Calculated properties

Compound  Symmetry  Method  net magnetic moment μ [μB/atom]  experiment
tetragonal NiPd6Ti  P4/mmm  r²SCAN  0.00  -
rhombohedral CuGdO3  R-3c  r²SCAN  0.00  -
monoclinic CuO4Ru  P21/c  r²SCAN  0.00  -
Y7Ni3  P63mc  r²SCAN  0.25  -
LaRuF6  Fm-3m  r²SCAN  0.00  -
cubic Cs2I6Ta  Fm-3m  r2SCAN+rVV10  0.11  -
triclinic Mn4O15Si5  P-1  r2SCAN+U  0.00  -
trigonal Ag2NiS6Ti2  P-31m  r²SCAN  0.00  -
tetragonal CoIn2Sc3  P4/mmm  r²SCAN  0.08  -
tetragonal IrO4Sr2  I4/mmm  r²SCAN  0.13  IrO4Sr2 (I41/acd): saturation moment per atom 0.02 μB (weak ferromagnetic net moment from canted spins)
Rb2KNpF6  P21/c  r2SCAN+U  0.40  -
trigonal Br6CeMgTl  P-31c  r2SCAN+U  0.11  -
Sc6FeRh5  Immm  r²SCAN  0.00  -
tetragonal Cl5I2K2Pu2  I4/mmm  r2SCAN+rVV10  0.00  -
tetragonal As2MnNi7Sb2  I4/mmm  r²SCAN  0.36  -
rhombohedral In11Rb8  R-3c  r²SCAN  0.04  -